crystal & space group & method & remark & magnetization M [μB/atom] \\
\hline
CdZnS4 & P-4, no. 81 & r²SCAN & - & 0.00 \\
CsAgCuNbTe4 & Ama2, no. 40 & r²SCAN & - & 0.00 \\
ScCoSn & P-62m, no. 189 & r²SCAN & - & 0.00 \\
CdTe2 & Cc, no. 9 & r2SCAN+rVV10 & - & 0.00 \\
ScZrInN & P6_3mc, no. 186 & r²SCAN & - & 0.00 \\
YMg9 & Cmmm, no. 65 & r²SCAN & - & 0.00 \\
B7O6N3 & Cm, no. 8 & r2SCAN+rVV10 & - & 0.00 \\
BaAg4Zn & P-6m2, no. 187 & r²SCAN & - & 0.00 \\
AlSiSe3 & P-31m, no. 162 & r2SCAN+rVV10 & - & 0.00 \\
rock-salt CrN & - & r²SCAN & - & 0.00 \\
BiMgZnAlTe2 & P3m1 & r2SCAN+rVV10 & - & 0.00 \\
Pt4HfS6 & C2/m & r2SCAN+D4 & - & 0.00 \\
Zr10Al9C16 & P6_3/mmc, no. 194 & GGA-PBEsol & - & 0.00 \\
CsTi6Ge4Si2Te6 & Fmmm, no. 69 & r²SCAN & - & 0.00 \\
Fe2Co3NiGaSi & R3m & r²SCAN & - & 1.42 \\
AlVO4 & P2/c, no. 13 & r2SCAN+U & - & 0.00 \\
Hf2TiTaAl3 & P6mm, no. 183 & r²SCAN & - & 0.00 \\
rhombohedral Bi2Te3 & R-3m, no. 166 & rev-vdW-DF2 & - & 0.00 \\
NaAgSnS3 & Cc, no. 9 & r²SCAN & - & 0.00 \\
Heusler ScAg2In & - & r²SCAN & - & 0.00 \\
ErMgHg2 & Fm-3m, no. 225 & LDA & 4f moments left out & 0.00 \\
Ca6Sn2NCl & Fm-3m & r²SCAN & - & 0.00 \\
La2InGaO6 & P21/c & HSE & - & 0.00 \\
CoTe & P4/nmm & r²SCAN & - & 0.00 \\